{"formula": "monoclinic HfO2", "sg": "P21/c", "case": "S on O's site next to S on O's site, charge 0, on the O site with 3 Hf at 2.04 to 2.14 Å, atom: S with 6 Hf at 2.42 to 3.24 Å, 7 O at 2.64 to 2.92 Å and 1 S at 2.92 Å, part of the defect", "xc": "PBEsol ΔSCF on r2SCAN geometries", "remark": "such values missed their lab check, which had only other elements", "core-level S 2p binding-energy shift (relative to S on O's site at charge 0) [eV]": -0.07}